{"compound": "Hg7S5Te2", "space_group": "R3m, rhombohedral", "system": "with the lattice vectors of Cd7S5Te2", "method": "r²SCAN", "computed E_gap [eV]": 0.00}
{"compound": "LaSn", "space_group": "Cmcm, orthorhombic", "method": "r²SCAN", "V/N [Å^3/atom]": 32.3}
{"compound": "GaNY3", "space_group": "Pm-3m, cubic", "method": "r2SCAN-L", "heat of formation [eV/atom]": -1.08}
{"compound": "Al3CuIrNi", "space_group": "P4mm, tetragonal", "method": "HSEsol", "computed E_gap [eV]": 0.00}
{"compound": "MgCd7SSe7", "space_group": "P3m1", "system": "-1.5% biaxial strain in the (0001) plane", "method": "HSE06", "computed lowest direct bandgap [eV]": 1.648, "energy difference ΔE with respect to the unstrained lattice [meV per atom]": 3.463, "⟨σ_∥⟩ (tension positive) [GPa]": -1.324}
{"compound": "Ba2HgP2", "space_group": "I4/mmm, tetragonal", "method": "PBEsol+D3", "remark": "without LO-TO splitting", "highest-frequency Γ mode without LO–TO splitting [cm^-1]": 340}
{"compound": "Ti6N", "space_group": "P-31m", "system": "+1.5% biaxial strain in the (0001) plane, other dimensions held", "method": "r²SCAN", "density of states within about 0.2 eV of the Fermi energy [states/eV per atom]": 0.759, "energy difference ΔE with respect to the unstrained lattice [meV per atom]": 7.157, "⟨σ_∥⟩ (tension positive) [GPa]": 4.717}
{"compound": "S2Sn", "space_group": "Fd-3m, cubic", "system": "sheared by +1.8% between the [001] and [110] axes", "experiment": "unstrained S2Sn (CdI2 type (C6), P-3m1): smallest direct gap 2.88 eV (direct transition, optical absorption)", "method": "HISS", "computed lowest direct bandgap [eV]": 2.495}